isolated Ru atom on Cu(111) precovered with 1/4 monolayer of S
functional: r2SCAN+rVV10
remark: not checked against measurements; functionals disagree on its spin; the added element's arrangement is assumed
hopping diffusion barrier in the easiest direction: 0.624 eV

a single W adatom on Mo(110)
functional: PBEsol
remark: the same calculation in r2SCAN+rVV10 missed its lab check on barriers
hopping diffusion barrier in the easiest direction: 0.712 eV

a single W adatom on Ru(10-10)
functional: r2SCAN+rVV10
remark: this method missed its lab check on barriers; the slab's magnetism may be an artefact
hopping diffusion barrier in the easiest direction: 0.517 eV
hopping diffusion barrier in the second easiest direction: 1.472 eV
barrier for exchange with a surface atom: 1.553 eV